Simulation summary

Within HSE06 + spin-orbit coupling, n-type conduction in tetragonal AgYTe₂ (P-42₁m) is found to have a Seebeck coefficient at 900 K and a carrier concentration of 1e+18 cm⁻³ of -674 μV K⁻¹, a Seebeck coefficient at 900 K and a carrier concentration of 1e+19 cm⁻³ of -477 μV K⁻¹, a Seebeck coefficient at 900 K and a carrier concentration of 1e+20 cm⁻³ of -287 μV K⁻¹ and a Seebeck coefficient at 900 K and a carrier concentration of 1e+21 cm⁻³ of -135 μV K⁻¹. Within r2SCAN+rVV10, orthorhombic HfPbS₃ (Pnma) is found to have an RMS atomic displacement (S, a axis, 298 K) of 0.111 angstrom, an RMS atomic displacement (S, b axis, 298 K) of 0.090 angstrom and a √⟨u_c²⟩ of S at 298 K of 0.096 angstrom. rhombohedral LuTlSe₂ (R-3m) was studied in r2SCAN+rVV10, where its √⟨u_c²⟩ of Tl at 298 K equals 0.151 angstrom, its rms displacement of Tl perpendicular to c at 298 K equals 0.147 angstrom, its √⟨u_c²⟩ of Lu at 298 K equals 0.101 angstrom, its rms displacement of Lu perpendicular to c at 298 K equals 0.088 angstrom, its √⟨u_c²⟩ of Se at 298 K equals 0.097 angstrom and its rms displacement of Se perpendicular to c at 298 K equals 0.094 angstrom. Within r2SCAN, the 2p core orbital of titanium in anti-CdI2-type Ti₂O (reference: titanium, in space group 194) is found to have a Fermi-referenced EB of 454.16 eV, a ΔBE of 0.36 eV, an initial-state contribution to the binding energy shift of 0.35 eV and a final-state relaxation component of ΔBE of 0.02 eV.